C11H12N2O2 (P-1) by r2SCAN+rVV10 → m*_h (14° off [111]) 20 m_e, hole effective mass m_h* at 11° from [010] 40 m_e
AgTiVO5 (C2/c) by r²SCAN → m*_h (8° off [101]) 3.8 m_e, effective hole mass parallel to b 5.0 m_e, m*_h (11° off [10−1]) 15 m_e
Tl3AgNp2S6 (C2/m) by r2SCAN+rVV10 → m*_h (8° off [10−1]) 0.54 m_e, effective hole mass parallel to b 1.4 m_e, m*_h (16° off [101]) 1.8 m_e
C11H14O3 (P1) by r2SCAN+rVV10 → m* of holes at 7° from the a-axis 3.8 m_e, hole effective mass m_h* at 12° from the b* axis 15 m_e, hole effective mass m_h* at 12° from the (001) normal 26 m_e